Computed values

formula  space group  system  method  remark  substitution energy [eV]
ScGe₂SbSe₅  -  Cd-on-Sb substitution in a sheet, site fraction 1/4  PBE  -  -0.43
Ru₂Cu₃Al₅  P4/mmm  Zn-on-Al substitution (next to 6 Al and 8 Ru), site fraction 1/20  PBE  doubtful  1.48
ordered Ge₀.₂₅Si₀.₇₅  R3m  In-on-Si substitution (next to 3 Ge and 1 Si), +1.5% biaxial strain in the (0001) plane (cubic {111}), 1 in 21 substituted  PET-OMAD-S (machine-learned potential)  -  0.66
beta-nickel monoaluminide  -  In-on-Al substitution, site fraction 1/16  LDA  -  1.49
LaYNb₂O₈  C2  Mo-on-Nb substitution (site 2 of 2), site fraction 1/4  PBE  doubtful: it includes the strain energy of another functional's geometry  3.20
NbWAl10  P312  Zr substituting for Nb, 1 in 4  PET-MAD-S 1.6 (machine-learned potential)  -  0.13
rock-salt titanium nitride  -  S-on-N substitution, site fraction 1/16  LDA  doubtful: it includes the strain energy of another functional's geometry  3.35
beta-cristobalite silica  I4̄2d  Al-on-Si substitution, +1% biaxial strain in the (001) plane, 1/8 doping  LDA  -  2.70
ordered Ge₁.₅Si₁.₅C  P3m1  Al-on-Ge substitution (next to 1 Ge and 3 Si), site fraction 1/12  SevenNet-l3i5 (machine-learned potential)  -  0.19
TaNbMo₂P₄  Amm2  Pb-on-Mo substitution (site 1 of 2), site fraction 1/6  vdW-DF-cx  doubtful: it includes the strain energy of another functional's geometry  5.07
SnMoS₄  P6̄m2  vanadium-on-Mo substitution, site fraction 1/4  PBE+D3(BJ)  -  -0.09
strontium nitride bromide  R3̄m  O-on-N substitution, site fraction 1/7  PBEsol+D3(BJ)  doubtful: it includes the strain energy of another functional's geometry  -2.97
K₂Ag₈Te₃Se₃  Pmm2  La-on-K substitution (19-fold site), site fraction 1/4  r²SCAN+D3(BJ)-ATM+SOC  doubtful: it includes the strain energy of another functional's geometry  -2.36
MgCuSn  F4̄3m  Al-on-Mg substitution, site fraction 1/8  PBEsol  -  0.26
Sn₂Si₄C₅Ge  Pm  Bi-on-Sn substitution (4-fold site), site fraction 1/4  PET-MAD-S 1.6 (machine-learned potential)  -  0.74
In₄GaAlP₆  P1  Pb-on-In substitution (site 1 of 4), site fraction 1/16  r2SCAN  doubtful: it includes the strain energy of another functional's geometry  1.81